First-principles data

r2SCAN gives Na on the In site (Na_In) in In₂Si₂O₇ (indium disilicate) (No. 12) (1/6 substitution) a lattice constant a of 6.651 Å, a lattice constant b of 8.761 Å, a lattice constant c of 4.738 Å, a mean distance from the doped site to its 6 nearest neighbours of 2.404 Å and a change in volume per atom of 1.863 %.